Simulation summary

compound, symmetry, system, functional, remark, substitution energy [eV]
trigonal BaLaPd2Ga2, #164, "gold incorporated on the palladium sublattice, site fraction 1/8", MACE-MPA-0 (machine-learned potential), -, 0.1
Hf2ZrSiC4, P3m1, "B substituting for Si, 1 in 4", optB86b-vdW, doubtful: it includes the strain energy of another functional's geometry, 2.0
tetragonal NbPd3Zn2, #123, "tantalum incorporated on the niobium sublattice, site fraction 1/4", PET-OMAD-S (machine-learned potential), -, 0.0
orthorhombic W2MoVS8, #44, "arsenic incorporated on the sulfur sublattice (site 3 of 4), site fraction 1/16", optB88-vdW, -, 2.4
tetragonal Ca2Au3InAl4, #115, "mercury incorporated on the indium sublattice, site fraction 1/4", r²SCAN+SOC, -, 0.0
chalcopyrite MgGeP2, -, "silicon incorporated on the magnesium sublattice, site fraction 1/8", HSE06, doubtful: it includes the strain energy of another functional's geometry, 2.7
cubic Nb2MoCo, #225, "zirconium incorporated on the niobium sublattice, site fraction 1/16", r²SCAN, -, -0.1
monoclinic Zr3MoRu2Si3, #8, "niobium incorporated on the zirconium sublattice (site 1 of 2), site fraction 1/9", r²SCAN, -, 0.7
tetragonal SrHg2In2, #139, "tin incorporated on the indium sublattice, site fraction 1/10", PBEsol, -, 0.0
SrLa2O4, Fd-3m, "Sc substituting for La, 1 in 8", PBEsol, -, -0.2
alpha-MoB2, #191, "antimony incorporated on the molybdenum sublattice, site fraction 1/18", HSE06, -, 6.2
CuAu-type CuInS2, -, "palladium incorporated on the indium sublattice, site fraction 1/8", PET-OMat-S (machine-learned potential), -, 1.7
tetragonal SrFe2P4, #139, "arsenic incorporated on the phosphorus sublattice, site fraction 1/16", r²SCAN, -, 0.7
monoclinic YSc5InN7, #8, "sulfur incorporated on the nitrogen sublattice (site 3 of 7), site fraction 1/28", MACE-MPA-0 (machine-learned potential), -, 0.4
L12 Pt3Ag, Pm-3m, "Sc substituting for Ag, 1 in 8", AM05, doubtful: it includes the strain energy of another functional's geometry, -4.2
monoclinic MgCd2Zn3O6, #6, "mercury incorporated on the cadmium sublattice (site 1 of 2), site fraction 1/4", r²SCAN, -, 1.9
orthorhombic Y4C5, #55, "lanthanum incorporated on the yttrium sublattice (5-fold site), site fraction 1/16", HSE06, -, 0.5
GeSb4Se7, P-3m1, "Br substituting for Se (site 3 of 4), 1 in 28", HSE06, doubtful: it includes the strain energy of another functional's geometry, 0.2
Ni6SnSe2, Cm, "Bi substituting for Sn, 1 in 4", PET-OMat-S (machine-learned potential), -, 1.5
trigonal Sc3GaCN, #164, "germanium incorporated on the gallium sublattice, site fraction 1/6", HSE06, -, -0.5
orthorhombic Cu3PSe4, #31, "tellurium incorporated on the copper sublattice (site 2 of 2), site fraction 1/12", r²SCAN+rVV10, doubtful: it includes the strain energy of another functional's geometry, 2.3
M-type LuTaO4, C2/c, "P substituting for O (3-fold site), 1 in 16", PBEsol, -, 7.6
tetragonal Mo3B2, #127, "gallium incorporated on the molybdenum sublattice (6-fold site), site fraction 1/18", MACE-MPA-0 (machine-learned potential), -, 1.6
Y2Ir3GaSi4, C222, "Al substituting for Si (site 3 of 3), 1 in 12", r²SCAN+rVV10, doubtful: it includes the strain energy of another functional's geometry, 0.3
monoclinic In3AlP2Sb2, #6, "selenium incorporated on the phosphorus sublattice (next to 1 Al and 3 In), site fraction 1/8", HSE06, -, 0.4
Ba3Ca, C2/m, "Hf substituting for Ca, 1 in 8", vdW-DF2, doubtful: it includes the strain energy of another functional's geometry, 2.3
monoclinic BaC2, #15, "strontium incorporated on the barium sublattice, site fraction 1/8", optB88-vdW, doubtful: it includes the strain energy of another functional's geometry, -0.1
NiAs-type SnCu, #194, "gallium incorporated on the copper sublattice, site fraction 1/16", PET-OMat-S (machine-learned potential), -, 0.2
tetragonal CuAl7, #123, "gold incorporated on the copper sublattice, site fraction 1/4", r²SCAN+rVV10, -, -0.3
monoclinic Pt5PdCu6, #10, "aluminum incorporated on the platinum sublattice (next to 8 Cu and 4 Pt), site fraction 1/10", PBEsol, -, -1.9
Sn4SeTe3, Cmmm, "As substituting for Se, 1 in 4", BEEF-vdW, doubtful, 1.1
rhombohedral La8SnBi4Te3, #166, "indium incorporated on the bismuth sublattice (site 1 of 2), site fraction 1/8", HSE06, -, 1.8